According to DFT-PBE, CsKSnN2 (P-4m2) has a density of states within about 0.2 eV of the Fermi level of 0.750 states/eV per atom.
According to DFT-PBE, La2ScAlO6 (P4/mmm) has a volume of 12 Å³ per atom.
At the DFT-PBEsol level, a two-dimensional structure of ZrSeTe shows a work function of 4.9 eV.
At the DFT-PBEsol level, Ag5CuGaSn (Pmm2) (remark: doubtful: it includes the strain energy of another functional's geometry) shows a formation energy of 0.0 eV per atom.
At the DFT-PBE level, Cu8O3S (P-42m) shows a hole mass (harmonic mean over directions) of 0.353 m_e.
According to revTPSS, WSeO6 (P4mm) has a mean electron effective mass of 0.82 electron masses.
According to PET-OMAD-S (machine-learned potential), Pb2Ge3Si3 (Cm) has a volume of 25 Å³ per atom.
At the DFT-PBEsol level, Mg3ZnF8 (Imm2) shows a volume of 11 Å³ per atom.
According to DFT (LDA), V2O2Se (I41md) has a density of states within about 0.2 eV of the Fermi level of 0.885 states/eV per atom, a spin polarisation near the Fermi level of 14.95 % and a largest spin moment on one atom of 1.220 μB.
At the PW91 level, NaLiS2 (P-6m2) (remark: doubtful: it includes the strain energy of another functional's geometry) shows a formation energy of -0.9 eV per atom.
At the DFT-r2SCAN level, ZrTi3NbN5 (I4mm) shows a formation energy of -1.8 eV per atom.
According to AM05, rock-salt barium monosulfide (Fm-3m) (+1% strain applied along the [110] axis) has a lowest optical phonon at the zone centre (negative if imaginary) of 146.9 cm⁻¹.
At the DFT (LDA) level, ZrNbO4 (P-4m2) (remark: doubtful: it includes the strain energy of another functional's geometry) shows a formation energy of -3.3 eV per atom.
According to DFT-PBEsol, CoPdNi2Ge4 (Pm) (-0.75% uniaxial strain along [100]) has a lattice constant a of 5.429 Å, a lattice constant b of 3.389 Å, a lattice constant c of 5.926 Å, a density of 8.730 g/cm³, a mean distance to the nearest neighbour of 2.347 Å and a shortest distance from Pd to its first shell of neighbours of 2.406 Å.
At the DFT-PBE level, WTi2ReS8 (P-6m2) ((0001) biaxial strain, ε∥ = +1.6%, ε⊥ = 0) (remark: doubtful: the cells may be in different spin or electronic states, so their differences needn't come from the stated change) shows a largest spin moment on one atom of 0.000 μB.
According to DFT-PBEsol, zinc blende ZnS (F-43m) ((001) in-plane biaxial strain of -1%) has an energy relative to the unstrained cell of 1.168 meV/atom and a mean in-plane stress, positive in tension of -0.972 GPa.